{"compound": "CsLi2P", "space_group": "R-3m, rhombohedral", "method": "GW (G₀W₀@r²SCAN)", "calculated band gap Eg [eV]": 1.83}
{"compound": "Ba2Lu2O5", "space_group": "P4/mmm, tetragonal", "system": "-1.5% biaxial strain in the (001) plane", "method": "mTASK", "calculated band gap Eg [eV]": 4.17}
{"compound": "Ti3Sn", "space_group": "Pm-3n, cubic", "method": "PBEsol+DMFT", "calculated band gap Eg [eV]": 0.00}
{"compound": "Ga5Al3TeSe7", "space_group": "P3m1", "method": "HISS+SOC", "calculated band gap Eg [eV]": 0.99}
{"compound": "CdHg3Se2Te2", "space_group": "Cmm2, orthorhombic", "system": "on the lattice of MgHg3Se2Te2", "method": "HSE06", "calculated band gap Eg [eV]": 0.20}
{"compound": "CuGa3P2Se2", "space_group": "P-4m2, tetragonal", "method": "r²SCANh", "calculated band gap Eg [eV]": 1.45}
{"compound": "ordered AlAs0.75Sb0.25", "space_group": "Pmm2, orthorhombic", "system": "at 3 GPa", "method": "HSE06", "calculated band gap Eg [eV]": 1.39}
{"compound": "Heusler ZrPd2In", "method": "HISS", "calculated band gap Eg [eV]": 0.00, "experiment": "band gap = 0 eV (Heusler, a metal, no gap)"}
{"compound": "Ti2ZnSb3", "space_group": "P-4m2, tetragonal", "method": "HSE06", "calculated band gap Eg [eV]": 0.00}
{"compound": "Ba2PbF6", "space_group": "Immm, orthorhombic", "system": "+1.6% biaxial strain in the (010) plane", "method": "DD-RSH-CAM", "calculated band gap Eg [eV]": 8.80}
{"compound": "1T-HfSe2", "space_group": "P-3m1", "system": "+0.8% uniaxial strain along [1-100]", "method": "HSE06+D3", "calculated band gap Eg [eV]": 1.15, "experiment": "unstrained HfSe2 (CdI2 type, P-3m1): band gap = 1.13 eV (indirect, optical absorption)"}
{"compound": "BaTiO3", "space_group": "R-3", "system": "on the lattice of BaZrO3", "method": "PBEsol+DMFT", "calculated band gap Eg [eV]": 4.41, "experiment": "BaTiO3 (perovskite): band gap = 3.2 eV (approximate, undoped)"}
{"compound": "In2O3", "space_group": "P-42_1c, tetragonal", "method": "M06-SX", "calculated band gap Eg [eV]": 2.62, "experiment": "In2O3 (Ia-3): band gap = 2.89 eV"}
{"compound": "Zr2TiC", "space_group": "P-6m2, hexagonal", "method": "PBEsol+DMFT", "calculated band gap Eg [eV]": 0.00}
{"compound": "VInF3", "space_group": "Pm-3m, cubic", "system": "-1% biaxial strain in the (111) plane", "method": "HSE06", "calculated band gap Eg [eV]": 2.30}
{"compound": "NiCo2Pd", "space_group": "P4mm, tetragonal", "method": "PBEsol", "calculated band gap Eg [eV]": 0.00}